Q: What does RPBE give for bulk diffusion of Si in fcc Ir (remark: the same calculation in r2SCAN missed its lab check)?
A: The migration barrier of the pair of substitutional Si and a vacancy on Ir sites is 1.57 eV.